First-principles data

HSE06 predicts that the (001) surface of La2Au in Pnma (18.8 Å film) (remark: doubtful: it includes the strain energy of another functional's geometry) has a γ_surf of 0.82 J m-2.
GAM predicts that a (110)-oriented orthorhombic PtSi surface (4.5 Å film) (remark: doubtful: it includes the strain energy of another functional's geometry) has a γ_surf of 1.30 J m-2.
PBEsol gives the (001) surface of Rb2ZrCl2I4 in C2/m (12.8 Å film) a γ_surf of 0.06 J m-2.
PBEsol gives a (100)-oriented HfGeO4 surface in P4/nbm, no. 125 (7.6 Å film) a γ_surf of 1.08 J m-2.